DFT results

According to HSE06+D3(BJ), CuZn2GaS4 [I-42m] (+1% uniaxial strain along [001]) has a computed band gap of 2.7 eV.
At the PET-OMAD-S (machine-learned potential) level, trigonal ordered Cd₀.₅Zn₀.₅Te [#156] (biaxially strained by -3% in the (0001) plane) shows an energy relative to the unstrained cell of 15.47 meV/atom and a mean in-plane stress, positive in tension of -2.704 GPa.
At the PET-OMat-S (machine-learned potential) level, monoclinic ordered ZnSn₀.₅Ge₀.₅N₂ [#7] shows a shear modulus (Hill average) of 76.60 GPa, a Young's modulus (Hill average) of 194.8 GPa, a Poisson's ratio (Hill average) of 0.271, a longitudinal speed of sound in a polycrystal of 6.319 km/s, a transverse speed of sound in a polycrystal of 3.539 km/s and an elastic Debye temperature of 500.9 K.
According to PET-OMat-S (machine-learned potential), orthorhombic NiPdPtFe [#47] (biaxially strained by +0.75% in the (010) plane) has an energy relative to the unstrained cell of 1.032 meV/atom and a mean in-plane stress, positive in tension of 1.611 GPa.
According to PBE, nickeline (NiAs) [P63/mmc] (-1% biaxial strain in the (0001) plane) has a computed band gap of 0.0 eV. In the lab, unstrained NiAs (niccolite, P63/mmc) shows a band gap of 0 eV (metallic, no gap).
At the PBE+D3(BJ) level, 1T-TiTe₂ [#164] shows a density of states within about 0.2 eV of the Fermi level of 0.469 states/eV per atom, a mean Fermi velocity of 4.632 10⁵ m/s, a Drude plasma energy (mean over directions) of 3.506 eV, a Drude plasma energy (in the basal plane) of 3.973 eV, a Drude plasma energy (along c) of 2.307 eV and a resistivity times mean free path, ρλ (mean over directions) of 20.24 10⁻¹⁶ Ω m².
At the PBE level, orthorhombic ordered Hf₀.₅Zr₀.₅Se₂ [#59] shows an energy of formation of -1.1 eV per atom.
At the Stillinger-Weber (force field) level, monoclinic ordered Cd₀.₇₅Zn₀.₂₅Se [#6] (external pressure of 2 GPa) shows a lowest optical phonon at the zone centre (negative if imaginary) of 72.63 cm⁻¹.